Calculated properties

1. A15 V3Si (Pm-3n, No. 223): r²SCAN (remark: doubtful: the average over energy may be far from the value at the Fermi level itself, and can even change the other way) density of states N(E) averaged over approximately EF ± 0.4 eV 1.101 states/eV per atom
2. millerite (NiS) (R3m, No. 160), Cu_{Ni}, 16.7% Cu: RPBE density of states N(E) averaged over approximately EF ± 0.4 eV 0.585 states/eV per atom